Crystal, Case, Functional, Remark, Segregation energy relative to a substitutional site in bulk RhAl (negative = favorable segregation) [eV]
chlorine atom replacing aluminum at the Σ3 [1-10](112) symmetric tilt grain boundary in RhAl of CsCl type, "substituting on the most open Al site, one solute atom per 0.87 nm²", DFT-r2SCAN, not checked against measurements, -0.61